HSE06 on r2SCAN geometries gives an O atom (bonded to 1 In and 2 Ga; 2.78 Å from the defect) at interstitial H (charge -1; as H on metal; nearest metals Ga at 1.5 Å and In at 3.3 Å) in amorphous InGaZnO4 of low density (4.75 g/cm³) (remark: such values missed their lab check; a learned potential made the glass; usually not the lowest form at this charge) a NQCC C_Q for ¹⁷O of 5.51 MHz.

HSE06 on r2SCAN geometries gives an O atom (bonded to 1 Ga and 2 Zn; 3.58 Å from the defect) at interstitial H (charge -1; as a hydroxyl; nearest metals Ga at 2.5 Å, Zn at 2.5 Å, Ga at 2.6 Å, In at 3.0 Å and Zn at 3.4 Å) in amorphous phase of In-Ga-Zn-O with 1:3:2 cation stoichiometry (remark: such values missed their lab check; a learned potential made the glass; metals trap two of the electrons, and in HSE06 such forms are almost never as stable as charge +1) a NQCC C_Q for ¹⁷O of 5.36 MHz.

r2SCAN meta-GGA predicts that an O atom (bonded to 2 Ga and 2 Zn; 2.50 Å from the defect) at an O vacancy holding one H (charge -1; as H on metal; the missing O was bonded to 2 Ga and 2 Zn; nearest metals Ga at 1.8 Å, Ga at 2.2 Å, Zn at 2.4 Å, Zn at 2.6 Å and Zn at 2.9 Å) in amorphous phase of In-Ga-Zn-O with 1:3:6 cation stoichiometry (remark: such values missed their lab check; a learned potential made the glass; metals trap two of the electrons, and in HSE06 such forms are almost never as stable as charge +1) has a NQCC C_Q for ¹⁷O of 2.43 MHz and an asymmetry parameter η of the electric field gradient tensor of 0.88.

LAK on r2SCAN geometries gives an O atom (bonded to 2 In, 1 Ga and 2 Zn at 2.05 to 2.32 Å) in amorphous In-Ga-Zn oxide (In:Ga:Zn = 1:1:2) (defect-free, quenched sample 6) (remark: such values missed their lab check; a learned potential made the glass) a NQCC C_Q for ¹⁷O of 2.52 MHz.